{"formula": "NbO", "sg": "Pm-3m, cubic", "case": "r2SCAN-relaxed structure", "xc": "r2SCAN with spin–orbit coupling", "ballistic-limit conductance per cross-sectional area, current crossing the (001) plane [×10¹⁵ S/m²]": 0.682, "ballistic-limit conductance per cross-sectional area, current crossing the (110) plane [×10¹⁵ S/m²]": 0.664, "ballistic-limit conductance per cross-sectional area, current crossing the (111) plane [×10¹⁵ S/m²]": 0.647}
{"formula": "NiB", "sg": "Cmcm, orthorhombic", "case": "r²SCAN geometry, a < c < b setting", "xc": "DFT-PBEsol", "ballistic-limit conductance per cross-sectional area, current crossing the (001) plane [×10¹⁵ S/m²]": 0.841, "ballistic-limit conductance per cross-sectional area, current crossing the (100) plane [×10¹⁵ S/m²]": 0.566, "ballistic-limit conductance per cross-sectional area, current crossing the (010) plane [×10¹⁵ S/m²]": 0.694, "ballistic-limit conductance per cross-sectional area, current crossing the (110) plane [×10¹⁵ S/m²]": 0.588, "ballistic-limit conductance per cross-sectional area, current crossing the (101) plane [×10¹⁵ S/m²]": 0.670, "ballistic-limit conductance per cross-sectional area, current crossing the (011) plane [×10¹⁵ S/m²]": 0.790}
{"formula": "Pd2In3", "sg": "P-3m1, trigonal", "xc": "DFT-PBEsol", "remark": "not checked against measurements", "ballistic-limit conductance per cross-sectional area, current crossing the (0001) plane [×10¹⁵ S/m²]": 0.425, "ballistic-limit conductance per cross-sectional area, current crossing the (10-10) plane [×10¹⁵ S/m²]": 0.547, "ballistic-limit conductance per cross-sectional area, current crossing the (11-20) plane [×10¹⁵ S/m²]": 0.533, "ballistic-limit conductance per cross-sectional area, current crossing the (10-11) plane [×10¹⁵ S/m²]": 0.525, "ballistic conductance per area, mean over all planes [×10¹⁵ S/m²]": 0.514}
{"formula": "Hf3Ir5B2", "sg": "P4/mbm, tetragonal", "case": "r2SCAN-relaxed structure", "xc": "DFT-PBEsol", "ballistic-limit conductance per cross-sectional area, current crossing the (001) plane [×10¹⁵ S/m²]": 0.943, "ballistic-limit conductance per cross-sectional area, current crossing the (100) plane [×10¹⁵ S/m²]": 0.0943, "ballistic-limit conductance per cross-sectional area, current crossing the (110) plane [×10¹⁵ S/m²]": 0.0934, "ballistic-limit conductance per cross-sectional area, current crossing the (101) plane [×10¹⁵ S/m²]": 0.887, "ballistic-limit conductance per cross-sectional area, current crossing the (111) plane [×10¹⁵ S/m²]": 0.839}
{"formula": "Rb2Zn5Sb4", "sg": "Cmcm", "case": "r2SCAN structure, axes b < a < c", "xc": "LAK", "remark": "without dispersion, so weakly bound layers or chains may lie too far apart; its Fermi surface is small, so slight doping could change this greatly; it has a gap, or nearly one, in some functional, so may be no metal", "ballistic-limit conductance per cross-sectional area, current crossing the (001) plane [×10¹⁵ S/m²]": 0.00459, "ballistic-limit conductance per cross-sectional area, current crossing the (100) plane [×10¹⁵ S/m²]": 0.00656, "ballistic-limit conductance per cross-sectional area, current crossing the (010) plane [×10¹⁵ S/m²]": 0.00406, "ballistic-limit conductance per cross-sectional area, current crossing the (110) plane [×10¹⁵ S/m²]": 0.00500, "ballistic-limit conductance per cross-sectional area, current crossing the (101) plane [×10¹⁵ S/m²]": 0.00602, "ballistic-limit conductance per cross-sectional area, current crossing the (011) plane [×10¹⁵ S/m²]": 0.00426}
{"formula": "Li2PdGa", "sg": "F-43m, cubic", "case": "r2SCAN-relaxed structure", "xc": "hybrid DFT (HSE06)", "ballistic-limit conductance per cross-sectional area, current crossing the (001) plane [×10¹⁵ S/m²]": 0.942, "ballistic-limit conductance per cross-sectional area, current crossing the (110) plane [×10¹⁵ S/m²]": 0.895, "ballistic-limit conductance per cross-sectional area, current crossing the (111) plane [×10¹⁵ S/m²]": 0.916}
{"formula": "epsilon1-Cu3Ge", "sg": "Pmmn", "case": "with the a axis shorter than b", "xc": "DFT (r2SCAN)", "remark": "not checked against measurements", "ballistic-limit conductance per cross-sectional area, current crossing the (001) plane [×10¹⁵ S/m²]": 0.707, "ballistic-limit conductance per cross-sectional area, current crossing the (100) plane [×10¹⁵ S/m²]": 0.812, "ballistic-limit conductance per cross-sectional area, current crossing the (010) plane [×10¹⁵ S/m²]": 0.811, "ballistic-limit conductance per cross-sectional area, current crossing the (110) plane [×10¹⁵ S/m²]": 0.839, "ballistic-limit conductance per cross-sectional area, current crossing the (101) plane [×10¹⁵ S/m²]": 0.798, "ballistic-limit conductance per cross-sectional area, current crossing the (011) plane [×10¹⁵ S/m²]": 0.749}
{"formula": "L12 Pt3In", "sg": "Pm-3m, cubic", "case": "r2SCAN-relaxed structure", "xc": "DFT (r2SCAN)", "ballistic-limit conductance per cross-sectional area, current crossing the (001) plane [×10¹⁵ S/m²]": 0.774, "ballistic-limit conductance per cross-sectional area, current crossing the (110) plane [×10¹⁵ S/m²]": 0.759, "ballistic-limit conductance per cross-sectional area, current crossing the (111) plane [×10¹⁵ S/m²]": 0.772}
{"formula": "CuBe", "sg": "Pm-3m", "xc": "DFT-PBEsol", "remark": "not checked against measurements", "ballistic-limit conductance per cross-sectional area, current crossing the (001) plane [×10¹⁵ S/m²]": 1.15, "ballistic-limit conductance per cross-sectional area, current crossing the (110) plane [×10¹⁵ S/m²]": 1.17, "ballistic-limit conductance per cross-sectional area, current crossing the (111) plane [×10¹⁵ S/m²]": 1.23, "ballistic conductance per area, mean over all planes [×10¹⁵ S/m²]": 1.19}
{"formula": "Hf2Ni", "sg": "I4/mcm, tetragonal", "case": "r2SCAN-relaxed structure", "xc": "hybrid DFT (HSE06)", "ballistic-limit conductance per cross-sectional area, current crossing the (001) plane [×10¹⁵ S/m²]": 0.274, "ballistic-limit conductance per cross-sectional area, current crossing the (100) plane [×10¹⁵ S/m²]": 0.206, "ballistic-limit conductance per cross-sectional area, current crossing the (110) plane [×10¹⁵ S/m²]": 0.193, "ballistic-limit conductance per cross-sectional area, current crossing the (101) plane [×10¹⁵ S/m²]": 0.250, "ballistic-limit conductance per cross-sectional area, current crossing the (111) plane [×10¹⁵ S/m²]": 0.238}
{"formula": "V3GeC", "sg": "Cmcm", "case": "r2SCAN structure, axes a < c < b", "xc": "DFT (r2SCAN)", "ballistic-limit conductance per cross-sectional area, current crossing the (001) plane [×10¹⁵ S/m²]": 0.618, "ballistic-limit conductance per cross-sectional area, current crossing the (100) plane [×10¹⁵ S/m²]": 0.365, "ballistic-limit conductance per cross-sectional area, current crossing the (010) plane [×10¹⁵ S/m²]": 0.394, "ballistic-limit conductance per cross-sectional area, current crossing the (110) plane [×10¹⁵ S/m²]": 0.370, "ballistic-limit conductance per cross-sectional area, current crossing the (101) plane [×10¹⁵ S/m²]": 0.443, "ballistic-limit conductance per cross-sectional area, current crossing the (011) plane [×10¹⁵ S/m²]": 0.590}
{"formula": "Ti6O", "sg": "P-31c, trigonal", "case": "r2SCAN-relaxed structure", "xc": "DFT (r2SCAN)", "ballistic-limit conductance per cross-sectional area, current crossing the (0001) plane [×10¹⁵ S/m²]": 0.333, "ballistic-limit conductance per cross-sectional area, current crossing the (10-10) plane [×10¹⁵ S/m²]": 0.295, "ballistic-limit conductance per cross-sectional area, current crossing the (11-20) plane [×10¹⁵ S/m²]": 0.296, "ballistic-limit conductance per cross-sectional area, current crossing the (10-11) plane [×10¹⁵ S/m²]": 0.300}
{"formula": "SrPt3Al2", "sg": "P6/mmm, hexagonal", "xc": "hybrid DFT (HSE06)", "remark": "not checked against measurements; the lattice has imaginary phonons at 295 K in one or more functionals", "ballistic-limit conductance per cross-sectional area, current crossing the (0001) plane [×10¹⁵ S/m²]": 0.737, "ballistic-limit conductance per cross-sectional area, current crossing the (10-10) plane [×10¹⁵ S/m²]": 0.247, "ballistic-limit conductance per cross-sectional area, current crossing the (11-20) plane [×10¹⁵ S/m²]": 0.260, "ballistic-limit conductance per cross-sectional area, current crossing the (10-11) plane [×10¹⁵ S/m²]": 0.622, "ballistic conductance per area, mean over all planes [×10¹⁵ S/m²]": 0.466}
{"formula": "theta-CuGa2", "sg": "P4/mmm, tetragonal", "case": "r2SCAN-relaxed structure", "xc": "LAK", "ballistic-limit conductance per cross-sectional area, current crossing the (001) plane [×10¹⁵ S/m²]": 0.563, "ballistic-limit conductance per cross-sectional area, current crossing the (100) plane [×10¹⁵ S/m²]": 0.757, "ballistic-limit conductance per cross-sectional area, current crossing the (110) plane [×10¹⁵ S/m²]": 0.787, "ballistic-limit conductance per cross-sectional area, current crossing the (101) plane [×10¹⁵ S/m²]": 0.724, "ballistic-limit conductance per cross-sectional area, current crossing the (111) plane [×10¹⁵ S/m²]": 0.775}
{"formula": "Lu5Ir3", "sg": "P63/mcm", "case": "r2SCAN structure", "xc": "DFT-PBEsol", "ballistic-limit conductance per cross-sectional area, current crossing the (0001) plane [×10¹⁵ S/m²]": 0.261, "ballistic-limit conductance per cross-sectional area, current crossing the (10-10) plane [×10¹⁵ S/m²]": 0.263, "ballistic-limit conductance per cross-sectional area, current crossing the (11-20) plane [×10¹⁵ S/m²]": 0.263, "ballistic-limit conductance per cross-sectional area, current crossing the (10-11) plane [×10¹⁵ S/m²]": 0.278}
{"formula": "C54 TiGe2", "sg": "Fddd, orthorhombic", "case": "r2SCAN-relaxed structure, a < b < c", "xc": "DFT (r2SCAN)", "ballistic-limit conductance per cross-sectional area, current crossing the (001) plane [×10¹⁵ S/m²]": 0.474, "ballistic-limit conductance per cross-sectional area, current crossing the (100) plane [×10¹⁵ S/m²]": 0.575, "ballistic-limit conductance per cross-sectional area, current crossing the (010) plane [×10¹⁵ S/m²]": 0.497, "ballistic-limit conductance per cross-sectional area, current crossing the (110) plane [×10¹⁵ S/m²]": 0.554, "ballistic-limit conductance per cross-sectional area, current crossing the (101) plane [×10¹⁵ S/m²]": 0.544, "ballistic-limit conductance per cross-sectional area, current crossing the (011) plane [×10¹⁵ S/m²]": 0.527}
{"formula": "InTaSe2", "sg": "P-6m2, hexagonal", "case": "r2SCAN-relaxed structure", "xc": "hybrid DFT (HSE06)", "remark": "the lattice has imaginary phonons at 295 K in one or more functionals", "ballistic-limit conductance per cross-sectional area, current crossing the (0001) plane [×10¹⁵ S/m²]": 0.221, "ballistic-limit conductance per cross-sectional area, current crossing the (10-10) plane [×10¹⁵ S/m²]": 0.360, "ballistic-limit conductance per cross-sectional area, current crossing the (11-20) plane [×10¹⁵ S/m²]": 0.359, "ballistic-limit conductance per cross-sectional area, current crossing the (10-11) plane [×10¹⁵ S/m²]": 0.363}
{"formula": "Rh3Te2", "sg": "Cmcm, orthorhombic", "case": "r²SCAN geometry, a < c < b setting", "xc": "LAK", "ballistic-limit conductance per cross-sectional area, current crossing the (001) plane [×10¹⁵ S/m²]": 0.391, "ballistic-limit conductance per cross-sectional area, current crossing the (100) plane [×10¹⁵ S/m²]": 0.644, "ballistic-limit conductance per cross-sectional area, current crossing the (010) plane [×10¹⁵ S/m²]": 0.387, "ballistic-limit conductance per cross-sectional area, current crossing the (110) plane [×10¹⁵ S/m²]": 0.623, "ballistic-limit conductance per cross-sectional area, current crossing the (101) plane [×10¹⁵ S/m²]": 0.593, "ballistic-limit conductance per cross-sectional area, current crossing the (011) plane [×10¹⁵ S/m²]": 0.384}
{"formula": "gamma-MoC", "case": "r2SCAN-relaxed structure", "xc": "r2SCAN with spin–orbit coupling", "ballistic-limit conductance per cross-sectional area, current crossing the (0001) plane [×10¹⁵ S/m²]": 0.336, "ballistic-limit conductance per cross-sectional area, current crossing the (10-10) plane [×10¹⁵ S/m²]": 0.435, "ballistic-limit conductance per cross-sectional area, current crossing the (11-20) plane [×10¹⁵ S/m²]": 0.438, "ballistic-limit conductance per cross-sectional area, current crossing the (10-11) plane [×10¹⁵ S/m²]": 0.439}
{"formula": "Ni5Al3", "sg": "Cmmm, orthorhombic", "case": "cell chosen so that a < b", "xc": "DFT (r2SCAN)", "remark": "not checked against measurements", "ballistic-limit conductance per cross-sectional area, current crossing the (111) plane [×10¹⁵ S/m²]": 0.620, "ballistic conductance per area, mean over all planes [×10¹⁵ S/m²]": 0.597}
{"formula": "ScRhGe", "sg": "Pnma, orthorhombic", "case": "r2SCAN-relaxed structure, b < a < c", "xc": "DFT (r2SCAN)", "ballistic-limit conductance per cross-sectional area, current crossing the (111) plane [×10¹⁵ S/m²]": 0.300}
{"formula": "MgIn3", "sg": "Pm-3m", "case": "r2SCAN structure", "xc": "LAK", "ballistic-limit conductance per cross-sectional area, current crossing the (001) plane [×10¹⁵ S/m²]": 0.791, "ballistic-limit conductance per cross-sectional area, current crossing the (110) plane [×10¹⁵ S/m²]": 0.801, "ballistic-limit conductance per cross-sectional area, current crossing the (111) plane [×10¹⁵ S/m²]": 0.779}
{"formula": "MnP-type NiSi", "sg": "Pnma, orthorhombic", "xc": "TASK", "remark": "not checked against measurements", "ballistic-limit conductance per cross-sectional area, current crossing the (111) plane [×10¹⁵ S/m²]": 0.603, "ballistic conductance per area, mean over all planes [×10¹⁵ S/m²]": 0.591}
{"formula": "LuAg4", "sg": "I4/m, tetragonal", "case": "r2SCAN-relaxed structure", "xc": "DFT (r2SCAN)", "ballistic-limit conductance per cross-sectional area, current crossing the (001) plane [×10¹⁵ S/m²]": 0.470, "ballistic-limit conductance per cross-sectional area, current crossing the (100) plane [×10¹⁵ S/m²]": 0.442, "ballistic-limit conductance per cross-sectional area, current crossing the (110) plane [×10¹⁵ S/m²]": 0.462, "ballistic-limit conductance per cross-sectional area, current crossing the (101) plane [×10¹⁵ S/m²]": 0.494, "ballistic-limit conductance per cross-sectional area, current crossing the (111) plane [×10¹⁵ S/m²]": 0.504}